Simulation summary

optB86b-vdW run on ZrSSe/SnSe2 heterobilayer (top/bottom) in AbC/AcB stacking, upper layer Se-Zr-S bottom to top, atomic planes listed from the bottom, A/B/C for anions, layers strained to share one in-plane unit cell (remark: not checked against measurements) finished: ΔV (top vacuum − bottom vacuum) = 97.6 mV, in-plane rigid-layer mode frequency = 12.8 cm^-1, layer-breathing phonon frequency with the layers treated as rigid = 30.6 cm^-1
rev-vdW-DF2 run on ZrSSe/PtSe2 heterobilayer (top/bottom) in AbC/BaC stacking, upper layer Se-Zr-S bottom to top, atomic planes listed from the bottom, A/B/C for anions, layers strained to share one in-plane unit cell (remark: not checked against measurements) finished: ΔV (top vacuum − bottom vacuum) = 0.8 mV, in-plane rigid-layer mode frequency = 17.1 cm^-1, layer-breathing phonon frequency with the layers treated as rigid = 32.3 cm^-1
HSE06-D3(BJ) on r2SCAN+rVV10 geometries run on bilayer of α-In2Se3-type In2Te3 (fourfold side down) in AbBcA BaAcB stacking, stacking listed bottom to top, anions in uppercase (remark: not checked against measurements; a layer's own planes slip at some shifts, so it may keep its form only by symmetry) finished: ΔV (top vacuum − bottom vacuum) = -1949.8 mV
HSE06-D3(BJ) on r2SCAN+rVV10 geometries run on PtSSe on HfS2 with the Se plane at the interface (Se-Pt-S upward), AbC CbA stacking, atomic planes listed from the bottom, A/B/C for anions, layers strained to share one in-plane unit cell (remark: not checked against measurements) finished: ΔV (top vacuum − bottom vacuum) = -687.3 mV
HSE06-D3(BJ) on r2SCAN+rVV10 geometries run on bilayer of GaSe-type GaInS2 (S-Ga-In-S from the bottom) on SnS2 in AbC AbbA stacking, atomic planes listed from the bottom, A/B/C for anions, layers strained to share one in-plane unit cell (remark: not checked against measurements) finished: ΔV (top vacuum − bottom vacuum) = -437.3 mV
rev-vdW-DF2 run on antiparallel bilayer of CdI2-type ZnBr2 on HfSe2 in AbC CbA stacking, atomic planes listed from the bottom, A/B/C for anions, layers strained to share one in-plane unit cell (remark: not checked against measurements) finished: ΔV (top vacuum − bottom vacuum) = 102.8 mV
HSE06-D3(BJ) on r2SCAN+rVV10 geometries run on HfSSe/SnS2 heterobilayer (top/bottom) in AbC/BaC stacking, upper layer S-Hf-Se bottom to top, atomic planes listed from the bottom, A/B/C for anions, layers strained to share one in-plane unit cell (remark: not checked against measurements) finished: ΔV (top vacuum − bottom vacuum) = -19.0 mV
HSE06-D3(BJ) on r2SCAN+rVV10 geometries run on bilayer of GaSe-type Ga2SeTe (Te-Ga-Ga-Se from the bottom) on SnSe2 in AbC CaaC stacking, atomic planes listed from the bottom, A/B/C for anions, layers strained to share one in-plane unit cell (remark: not checked against measurements) finished: ΔV (top vacuum − bottom vacuum) = -293.3 mV
optB86b-vdW run on bilayer of BiTeCl (Te-Bi-Cl from the bottom) in AbC AcB stacking, stacking listed bottom to top, anions in uppercase (remark: not checked against measurements) finished: ΔV (top vacuum − bottom vacuum) = -1964.0 mV, in-plane rigid-layer mode frequency = 12.6 cm^-1, layer-breathing phonon frequency with the layers treated as rigid = 22.9 cm^-1
rev-vdW-DF2 run on bilayer of GaSe-type GaInSe2 (Se-Ga-In-Se from the bottom) midway between AbbA BaaB and AbbA CbbC stacking, stacking listed bottom to top, anions in uppercase (remark: not checked against measurements) finished: ΔV (top vacuum − bottom vacuum) = -366.0 mV
HSE06-D3(BJ) on r2SCAN+rVV10 geometries run on PtSSe/ZrS2 heterobilayer (top/bottom) in AbC/CaB stacking, upper layer S-Pt-Se bottom to top, atomic planes listed from the bottom, A/B/C for anions, layers strained to share one in-plane unit cell (remark: not checked against measurements) finished: ΔV (top vacuum − bottom vacuum) = 839.9 mV
HSE06-D3(BJ) on r2SCAN+rVV10 geometries run on a bilayer of BiTeI (Te-Bi-I from the bottom) in AbC CbA stacking, sites lettered from the bottom, anions in capitals (remark: not checked against measurements) finished: ΔV (top vacuum − bottom vacuum) = -858.4 mV
rev-vdW-DF2 run on a bilayer of boron phosphide on MoSSe (Se-Mo-S from the bottom) in AbA Cb stacking, sites lettered from the bottom, anions in capitals, strained to a common lattice (remark: not checked against measurements) finished: ΔV (top vacuum − bottom vacuum) = -438.8 mV, in-plane rigid-layer mode frequency = 30.3 cm^-1, layer-breathing phonon frequency with the layers treated as rigid = 59.1 cm^-1
optB86b-vdW run on bilayer of GaSe-type GaInS2 (S-Ga-In-S from the bottom) on PtSe2 in AbC AbbA stacking, atomic planes listed from the bottom, A/B/C for anions, layers strained to share one in-plane unit cell (remark: not checked against measurements) finished: ΔV (top vacuum − bottom vacuum) = -241.0 mV, in-plane rigid-layer mode frequency = 18.2 cm^-1, layer-breathing phonon frequency with the layers treated as rigid = 23.9 cm^-1
HSE06-D3(BJ) on r2SCAN+rVV10 geometries run on bilayer GaSe-type In2SeTe, AbbA BccB stacking, top layer flipped relative to the bottom one so that Se faces Se, top layer Se-In-In-Te from the bottom, stacking listed bottom to top, anions in uppercase (remark: not checked against measurements) finished: ΔV (top vacuum − bottom vacuum) = 27.6 mV
r2SCAN+rVV10 run on antiparallel bilayer of CdI2-type PbCl2 with AbC AcB stacking, stacking listed bottom to top, anions in uppercase (remark: not checked against measurements) finished: ΔV (top vacuum − bottom vacuum) = -99.8 mV, ⟨φ⟩_top − ⟨φ⟩_bottom (layer averages of the electrostatic potential at the atoms) = -98.7 mV, electron transfer from the bottom layer to the top layer = 1.87 ×10¹² cm⁻²